Simulation summary

- isolated neutral Ne–Ca atom pair, state: lowest found, energy reference: free atoms: scalar-relativistic Hartree-Fock (remark: not checked against measurements) interaction energy (0.4 Å apart) 949.5 eV, interaction energy (0.45 Å apart) 709.9 eV, interaction energy (0.5 Å apart) 523.4 eV, interaction energy (0.6 Å apart) 291.1 eV, interaction energy (0.7 Å apart) 172.2 eV, interaction energy (0.8 Å apart) 108.6 eV
- an isolated pair of neutral K and Ta atoms, lowest electronic state found, relative to the separate atoms: scalar-relativistic PBE0 (remark: not checked against measurements; lacks spin-orbit coupling, which matters here) interaction energy (2.8 Å apart) -0.532 eV
- an isolated pair of neutral Ar and Sb atoms, lowest electronic state found, relative to the separate atoms: scalar-relativistic LDA (remark: not checked against measurements) interaction energy (1.2 Å apart) 74.63 eV, interaction energy (1.3 Å apart) 51.14 eV, interaction energy (1.4 Å apart) 34.83 eV, interaction energy (1.5 Å apart) 23.65 eV, interaction energy (1.6 Å apart) 16.06 eV, interaction energy (1.8 Å apart) 7.488 eV
- isolated neutral Cu–In atom pair, state: lowest found, energy reference: free atoms: scalar-relativistic MP2 (remark: not checked against measurements) interaction energy (0.8 Å apart) 399.4 eV, interaction energy (0.9 Å apart) 252.3 eV, interaction energy (1.2 Å apart) 63.16 eV, interaction energy (1.3 Å apart) 39.50 eV, interaction energy (1.4 Å apart) 24.67 eV, interaction energy (1.5 Å apart) 15.24 eV
- isolated neutral H–Li atom pair, state: lowest found, energy reference: free atoms: scalar-relativistic CCSD(T) (remark: not checked against measurements; less sure, as one determinant describes the pair poorly) interaction energy (0.25 Å apart) 64.61 eV, interaction energy (0.3 Å apart) 47.44 eV, interaction energy (0.35 Å apart) 36.49 eV, interaction energy (0.4 Å apart) 28.88 eV, interaction energy (0.45 Å apart) 23.14 eV
- isolated neutral H–N atom pair, state: lowest found, energy reference: free atoms: scalar-relativistic Hartree-Fock (remark: not checked against measurements) interaction energy (0.6 Å apart) 8.705 eV, interaction energy (0.7 Å apart) 2.519 eV, interaction energy (0.8 Å apart) -0.501 eV, interaction energy (0.9 Å apart) -1.820 eV
- isolated neutral Ir–Hg atom pair, state: lowest found, energy reference: free atoms: scalar-relativistic PBE0 (remark: not checked against measurements; lacks spin-orbit coupling, which matters here) interaction energy (2 Å apart) 3.683 eV, interaction energy (2.2 Å apart) 0.844 eV, interaction energy (2.4 Å apart) -0.324 eV, interaction energy (2.6 Å apart) -0.644 eV
- isolated neutral He–Os atom pair, state: lowest found, energy reference: free atoms: scalar-relativistic MP2 (remark: not checked against measurements; lacks spin-orbit coupling, which matters here) interaction energy (2 Å apart) 0.789 eV, interaction energy (2.2 Å apart) 0.505 eV, interaction energy (2.4 Å apart) 0.314 eV, interaction energy (2.6 Å apart) 0.186 eV, interaction energy (2.8 Å apart) 0.105 eV, interaction energy (3 Å apart) 0.055 eV
- isolated neutral In–Pb atom pair, state: lowest found, energy reference: free atoms: scalar-relativistic ωB97M-V (remark: not checked against measurements; lacks spin-orbit coupling, which matters here) interaction energy (1.2 Å apart) 146.2 eV, interaction energy (1.3 Å apart) 94.72 eV, interaction energy (1.4 Å apart) 61.54 eV, interaction energy (1.5 Å apart) 40.13 eV, interaction energy (1.6 Å apart) 26.17 eV, interaction energy (1.8 Å apart) 10.86 eV
- an isolated pair of neutral Cl and Zn atoms, lowest electronic state found, relative to the separate atoms: scalar-relativistic MP2 (remark: not checked against measurements) interaction energy (1.1 Å apart) 45.00 eV, interaction energy (1.2 Å apart) 28.44 eV, interaction energy (1.3 Å apart) 17.30 eV, interaction energy (1.4 Å apart) 9.882 eV, interaction energy (1.5 Å apart) 5.020 eV, interaction energy (1.6 Å apart) 1.900 eV
- an isolated pair of neutral Xe and Ta atoms, lowest electronic state found, relative to the separate atoms: scalar-relativistic CCSD(T) (remark: not checked against measurements; lacks spin-orbit coupling, which matters here) interaction energy (1.2 Å apart) 141.1 eV, interaction energy (1.3 Å apart) 96.93 eV, interaction energy (1.4 Å apart) 66.93 eV, interaction energy (1.5 Å apart) 46.12 eV, interaction energy (1.6 Å apart) 31.83 eV, interaction energy (1.8 Å apart) 15.29 eV
- isolated neutral O–La atom pair, state: lowest found, energy reference: free atoms: scalar-relativistic Hartree-Fock (remark: not checked against measurements) interaction energy (0.6 Å apart) 500.7 eV, interaction energy (0.7 Å apart) 307.8 eV, interaction energy (0.8 Å apart) 189.4 eV, interaction energy (0.9 Å apart) 112.2 eV, interaction energy (1 Å apart) 63.51 eV, interaction energy (1.1 Å apart) 34.50 eV
- an isolated pair of neutral Te and Ta atoms, lowest electronic state found, relative to the separate atoms: scalar-relativistic PBE0 (remark: not checked against measurements) interaction energy (0.4 Å apart) 8273.2 eV, interaction energy (0.45 Å apart) 5704.4 eV, interaction energy (0.5 Å apart) 4062.0 eV, interaction energy (0.6 Å apart) 2212.1 eV, interaction energy (0.7 Å apart) 1264.1 eV, interaction energy (0.8 Å apart) 745.3 eV
- isolated neutral B–Ir atom pair, state: lowest found, energy reference: free atoms: scalar-relativistic Hartree-Fock (remark: not checked against measurements) interaction energy (0.5 Å apart) 601.1 eV, interaction energy (0.6 Å apart) 337.0 eV
- isolated neutral Ta–Pt atom pair, state: lowest found, energy reference: free atoms: scalar-relativistic LDA (remark: not checked against measurements; lacks spin-orbit coupling, which matters here) interaction energy (1.1 Å apart) 171.9 eV, interaction energy (1.2 Å apart) 103.5 eV, interaction energy (1.3 Å apart) 61.34 eV, interaction energy (1.4 Å apart) 35.02 eV, interaction energy (1.5 Å apart) 18.40 eV, interaction energy (1.6 Å apart) 7.997 eV
- an isolated pair of neutral Na and Rb atoms, lowest electronic state found, relative to the separate atoms: scalar-relativistic CCSD(T) (remark: not checked against measurements) interaction energy (1.8 Å apart) 4.989 eV, interaction energy (2 Å apart) 2.540 eV, interaction energy (2.2 Å apart) 1.283 eV, interaction energy (2.4 Å apart) 0.573 eV, interaction energy (2.6 Å apart) 0.125 eV, interaction energy (2.8 Å apart) -0.175 eV
- an isolated pair of neutral Li and Ni atoms, lowest electronic state found, relative to the separate atoms: scalar-relativistic Hartree-Fock (remark: not checked against measurements) interaction energy (0.3 Å apart) 714.9 eV, interaction energy (0.35 Å apart) 481.9 eV, interaction energy (0.4 Å apart) 338.3 eV, interaction energy (0.45 Å apart) 246.0 eV, interaction energy (0.5 Å apart) 183.7 eV, interaction energy (0.6 Å apart) 106.8 eV
- isolated neutral Li–Ir atom pair, state: lowest found, energy reference: free atoms: scalar-relativistic MP2 (remark: not checked against measurements; lacks spin-orbit coupling, which matters here) interaction energy (1.3 Å apart) 5.661 eV, interaction energy (1.4 Å apart) 3.314 eV, interaction energy (1.5 Å apart) 1.615 eV, interaction energy (1.6 Å apart) 0.372 eV, interaction energy (1.8 Å apart) -1.299 eV, interaction energy (2 Å apart) -2.130 eV
- an isolated pair of neutral Ca and Xe atoms, lowest electronic state found, relative to the separate atoms: scalar-relativistic PBE0 (remark: not checked against measurements) interaction energy (2 Å apart) 7.699 eV, interaction energy (2.2 Å apart) 4.167 eV, interaction energy (2.4 Å apart) 2.309 eV, interaction energy (2.6 Å apart) 1.335 eV, interaction energy (2.8 Å apart) 0.813 eV, interaction energy (3 Å apart) 0.518 eV
- isolated neutral B–In atom pair, state: lowest found, energy reference: free atoms: scalar-relativistic CCSD(T) (remark: not checked against measurements) interaction energy (0.4 Å apart) 971.0 eV, interaction energy (0.45 Å apart) 718.1 eV, interaction energy (0.5 Å apart) 543.6 eV, interaction energy (0.6 Å apart) 314.5 eV, interaction energy (0.7 Å apart) 183.5 eV, interaction energy (0.8 Å apart) 110.5 eV
- isolated neutral Cd–Tl atom pair, state: lowest found, energy reference: free atoms: scalar-relativistic MP2 (remark: not checked against measurements) interaction energy (0.9 Å apart) 520.0 eV, interaction energy (1 Å apart) 332.8 eV, interaction energy (1.1 Å apart) 217.2 eV
- isolated neutral Mo–Lu atom pair, state: lowest found, energy reference: free atoms: scalar-relativistic Hartree-Fock (remark: not checked against measurements) interaction energy (0.8 Å apart) 589.9 eV, interaction energy (0.9 Å apart) 354.3 eV, interaction energy (1 Å apart) 215.5 eV, interaction energy (1.1 Å apart) 134.1 eV, interaction energy (1.2 Å apart) 85.49 eV, interaction energy (1.3 Å apart) 55.54 eV
- isolated neutral Ti–V atom pair, state: lowest found, energy reference: free atoms: scalar-relativistic LDA (remark: not checked against measurements) interaction energy (1.1 Å apart) 29.26 eV, interaction energy (1.2 Å apart) 14.48 eV, interaction energy (1.3 Å apart) 5.465 eV, interaction energy (1.4 Å apart) 0.153 eV, interaction energy (1.5 Å apart) -2.896 eV, interaction energy (1.6 Å apart) -4.321 eV
- an isolated pair of neutral P and Se atoms, lowest electronic state found, relative to the separate atoms: scalar-relativistic r2SCAN (remark: not checked against measurements) interaction energy (0.2 Å apart) 9614.9 eV, interaction energy (0.25 Å apart) 5970.9 eV, interaction energy (0.3 Å apart) 3868.0 eV, interaction energy (0.35 Å apart) 2625.7 eV, interaction energy (0.4 Å apart) 1863.5 eV, interaction energy (0.45 Å apart) 1373.3 eV
- isolated neutral C–Kr atom pair, state: lowest found, energy reference: free atoms: scalar-relativistic CCSD(T) (remark: not checked against measurements) interaction energy (0.125 Å apart) 10187.7 eV, interaction energy (0.15 Å apart) 7341.6 eV, interaction energy (0.2 Å apart) 4224.3 eV, interaction energy (0.25 Å apart) 2712.4 eV, interaction energy (0.3 Å apart) 1862.1 eV, interaction energy (0.35 Å apart) 1290.2 eV
- an isolated pair of neutral B and Ne atoms, lowest electronic state found, relative to the separate atoms: scalar-relativistic LDA (remark: not checked against measurements) interaction energy (2 Å apart) 0.168 eV, interaction energy (2.2 Å apart) 0.032 eV, interaction energy (2.4 Å apart) -0.026 eV, interaction energy (2.6 Å apart) -0.044 eV
- isolated neutral Tc–Tc atom pair, state: lowest found, energy reference: free atoms: scalar-relativistic Hartree-Fock (remark: not checked against measurements) interaction energy (1.3 Å apart) 41.17 eV, interaction energy (1.4 Å apart) 25.19 eV, interaction energy (1.5 Å apart) 16.01 eV, interaction energy (1.6 Å apart) 10.77 eV, interaction energy (1.8 Å apart) 6.119 eV, interaction energy (2 Å apart) 4.108 eV
- isolated neutral Sc–Lu atom pair, state: lowest found, energy reference: free atoms: scalar-relativistic LDA (remark: not checked against measurements) interaction energy (1.3 Å apart) 32.86 eV, interaction energy (1.4 Å apart) 20.71 eV, interaction energy (1.5 Å apart) 12.83 eV, interaction energy (1.6 Å apart) 7.731 eV, interaction energy (1.8 Å apart) 1.907 eV, interaction energy (2 Å apart) -0.328 eV
- isolated neutral Sc–Cr atom pair, state: lowest found, energy reference: free atoms: scalar-relativistic ωB97M-V (remark: not checked against measurements) interaction energy (0.2 Å apart) 9547.0 eV, interaction energy (0.25 Å apart) 5956.2 eV, interaction energy (0.3 Å apart) 3861.7 eV, interaction energy (0.35 Å apart) 2585.5 eV, interaction energy (0.4 Å apart) 1797.9 eV, interaction energy (0.45 Å apart) 1298.5 eV
- isolated neutral V–As atom pair, state: lowest found, energy reference: free atoms: scalar-relativistic PBE0 (remark: not checked against measurements) interaction energy (0.25 Å apart) 8142.4 eV, interaction energy (0.3 Å apart) 5294.3 eV, interaction energy (0.35 Å apart) 3647.0 eV, interaction energy (0.4 Å apart) 2559.3 eV, interaction energy (0.45 Å apart) 1775.6 eV, interaction energy (0.5 Å apart) 1264.2 eV
- an isolated pair of neutral Na and Tl atoms, lowest electronic state found, relative to the separate atoms: scalar-relativistic PBE0 (remark: not checked against measurements; lacks spin-orbit coupling, which matters here) interaction energy (1.5 Å apart) 15.41 eV, interaction energy (1.6 Å apart) 10.71 eV, interaction energy (1.8 Å apart) 5.342 eV, interaction energy (2 Å apart) 2.532 eV, interaction energy (2.2 Å apart) 1.038 eV, interaction energy (2.4 Å apart) 0.238 eV
- an isolated pair of neutral F and Te atoms, lowest electronic state found, relative to the separate atoms: scalar-relativistic ωB97M-V (remark: not checked against measurements) interaction energy (0.2 Å apart) 8548.2 eV, interaction energy (0.25 Å apart) 5263.2 eV, interaction energy (0.3 Å apart) 3469.6 eV, interaction energy (0.35 Å apart) 2418.4 eV, interaction energy (0.4 Å apart) 1737.4 eV, interaction energy (0.45 Å apart) 1260.8 eV